According to r2SCAN meta-GGA, VAlGe (P4/nmm, tetragonal) has a modulus of rigidity of 64.2 GPa, a modulus of elasticity in tension of 166 GPa, a negative ratio of transverse to axial strain of 0.29, a ρ of 5.43 g/cm³, an inverse volume compressibility of 130 GPa and a universal anisotropy index (5G_V/GR + KV/KR − 6) of 1.4.
At the r2SCAN meta-GGA level, Ca3Ag3Sb2As (P-62m) shows a modulus of rigidity of 34.5 GPa, a modulus of elasticity in tension of 86.3 GPa, a negative ratio of transverse to axial strain of 0.25, a ρ of 5.91 g/cm³, an inverse volume compressibility of 57.7 GPa and a universal anisotropy index (5G_V/GR + KV/KR − 6) of 0.01.
According to r2SCAN meta-GGA, YNiCu2 (Cmcm, orthorhombic) has a modulus of rigidity of 36.3 GPa, a modulus of elasticity in tension of 98.0 GPa, a negative ratio of transverse to axial strain of 0.35, a ρ of 7.37 g/cm³, an inverse volume compressibility of 107 GPa and a universal anisotropy index (5G_V/GR + KV/KR − 6) of 0.84.
According to r2SCAN+U, Mn4SiO7 (P6_3, hexagonal) has a modulus of rigidity of 55.1 GPa, a modulus of elasticity in tension of 145 GPa, a negative ratio of transverse to axial strain of 0.31, a ρ of 4.39 g/cm³, an inverse volume compressibility of 127 GPa and a universal anisotropy index (5G_V/GR + KV/KR − 6) of 0.36. In experiments on Mn4SiO7 (welinite), the density is 4.47 g/cm³.
At the r2SCAN meta-GGA level, BaCa19 (P4/mmm, tetragonal) shows a modulus of rigidity of 8.4 GPa, a modulus of elasticity in tension of 21.6 GPa, a negative ratio of transverse to axial strain of 0.29, a ρ of 1.69 g/cm³, an inverse volume compressibility of 17.0 GPa and a universal anisotropy index (5G_V/GR + KV/KR − 6) of 3.3.
According to r2SCAN meta-GGA, Y5Sc (P-62m, hexagonal) has a modulus of rigidity of 29.2 GPa, a modulus of elasticity in tension of 71.6 GPa, a negative ratio of transverse to axial strain of 0.23, a ρ of 4.21 g/cm³, an inverse volume compressibility of 43.5 GPa and a universal anisotropy index (5G_V/GR + KV/KR − 6) of 0.10.
According to r2SCAN+rVV10, Ba4In2Te2S5 (P4/mbm) has a modulus of rigidity of 21.7 GPa, a modulus of elasticity in tension of 54.8 GPa, a negative ratio of transverse to axial strain of 0.26, a ρ of 5.13 g/cm³, an inverse volume compressibility of 38.6 GPa and a universal anisotropy index (5G_V/GR + KV/KR − 6) of 0.11.
At the r2SCAN meta-GGA level, Rh4Ir4Pt (I4/mmm) shows a modulus of rigidity of 185 GPa, a modulus of elasticity in tension of 467 GPa, a negative ratio of transverse to axial strain of 0.26, a ρ of 18 g/cm³, an inverse volume compressibility of 324 GPa and a universal anisotropy index (5G_V/GR + KV/KR − 6) of 0.20.